DFT results

1. MnNi₂CdSn (space group #156): r2SCAN compression modulus 111 GPa
2. AgTaTeO₆ (space group #149): r2SCAN compression modulus 81 GPa
3. Y₁₁Ta₄TcO₂₈ (space group #1): r2SCAN compression modulus 161 GPa
4. PbFe₇(SO₄)₈(OH)₇·H₂O (space group #1): r2SCAN+U+rVV10 compression modulus 64 GPa